Computed values

crystal	functional	shortest Ba-C distance to the leaving group in the reactant geometry [angstrom]	maximum Ba–C bond distance to the dissociating ligand in the undissociated reactant [angstrom]	total Wiberg-Mayer bond order to the leaving ligand	q_Bader(LG), reactant (LG = leaving group) [e]	ΔE_elec for dissociation into unrelaxed fragments [kJ mol⁻¹]
gas-phase reaction Ba(MeCp)2 → Ba(MeCp) + MeCp	PBE0-D3(BJ)	2.901	2.950	0.37	-0.73	377